[r2SCAN with HSE06 band edges] BaZr(BO3)2 [R-3], V on Zr's site: 0–0 transition energy for hole capture starting from charge state -1 = 3.25 eV, lattice reorganization energy λ (h⁺ capture, initial q = -1) = 1.09 eV, average phonon energy for hole capture in charge state -1 = 99 meV, Huang–Rhys factor S (lower bound, hole capture, q = -1) = 11.1, classical barrier height E_b for nonradiative h⁺ capture at q = -1 = 1.07 eV, PL band maximum ħω_max for radiative capture of a VBM hole in charge state -1 = 2.16 eV
[r2SCAN with HSE06 band edges] ZrBaO3 [R-3c], substitutional Nb on the Zr site (remark: further charges may be stable): 0–0 transition energy for hole capture starting from charge state 0 = 3.85 eV, lattice reorganization energy λ (h⁺ capture, initial q = 0) = 0.94 eV, average phonon energy for hole capture in charge state 0 = 82 meV, Huang–Rhys factor S (lower bound, hole capture, q = 0) = 11.5, classical barrier height E_b for nonradiative h⁺ capture at q = 0 = 2.23 eV, PL band maximum ħω_max for radiative capture of a VBM hole in charge state 0 = 2.90 eV
[r2SCAN with HSE06 band edges] double perovskite TaInSr2O6, vacant In site: ZPL (e⁻ capture at q = -2) = 4.38 eV, lattice relaxation energy for electron capture by the -2 charge state = 1.45 eV, average phonon energy ⟨ħω⟩ for electron trapping at a defect of charge -2 = 49 meV, lower bound on the electron–phonon coupling strength (Huang–Rhys S) for electron capture at defect charge -2 = 29.4, classical barrier height E_b for radiationless electron capture at defect charge -2 = 1.47 eV, PL peak position for radiative electron capture by the -2 charge state = 2.93 eV
[r2SCAN+rVV10 with HSE06 band edges] Ba4O3 [P-43m], H interstitial: 0–0 transition energy for hole capture starting from charge state 0 = 0.27 eV, lattice reorganization energy λ (h⁺ capture, initial q = 0) = 0.10 eV, average phonon energy for hole capture in charge state 0 = 40 meV, Huang–Rhys factor S (lower bound, hole capture, q = 0) = 2.5, classical barrier height E_b for nonradiative h⁺ capture at q = 0 = 0.07 eV
[r2SCAN with HSE06 band edges] Ca2HfZrO6 [P21/c], Nb on Zr's site (remark: further charges may be stable): 0–0 transition energy for hole capture starting from charge state 0 = 4.54 eV
[r2SCAN with HSE06 band edges] BaW2TeO9 [P21], Nb on W's site, site 2a at 0.28 0.52 0.26: ZPL (e⁻ capture at q = 0) = 3.41 eV, lattice relaxation energy for electron capture by the 0 charge state = 1.42 eV, average phonon energy ⟨ħω⟩ for electron trapping at a defect of charge 0 = 49 meV, lower bound on the electron–phonon coupling strength (Huang–Rhys S) for electron capture at defect charge 0 = 29.3, classical barrier height E_b for radiationless electron capture at defect charge 0 = 0.70 eV, PL peak position for radiative electron capture by the 0 charge state = 1.99 eV
[r2SCAN with HSE06 band edges] ZnMg2O3 [Cmc21], substitutional vanadium on the Mg site (remark: further charges may be stable): ZPL (e⁻ capture at q = +2) = 2.19 eV, lattice relaxation energy for electron capture by the +2 charge state = 1.12 eV, average phonon energy ⟨ħω⟩ for electron trapping at a defect of charge +2 = 80 meV, lower bound on the electron–phonon coupling strength (Huang–Rhys S) for electron capture at defect charge +2 = 14.0, classical barrier height E_b for radiationless electron capture at defect charge +2 = 0.25 eV, PL peak position for radiative electron capture by the +2 charge state = 1.06 eV
[r2SCAN with HSE06 band edges] Ta3Bi7O18 [P1], native O interstitial (remark: further charges may be stable): ZPL (e⁻ capture at q = -1) = 2.78 eV, lattice relaxation energy for electron capture by the -1 charge state = 1.24 eV, average phonon energy ⟨ħω⟩ for electron trapping at a defect of charge -1 = 54 meV, lower bound on the electron–phonon coupling strength (Huang–Rhys S) for electron capture at defect charge -1 = 23.0, classical barrier height E_b for radiationless electron capture at defect charge -1 = 0.48 eV, PL peak position for radiative electron capture by the -1 charge state = 1.54 eV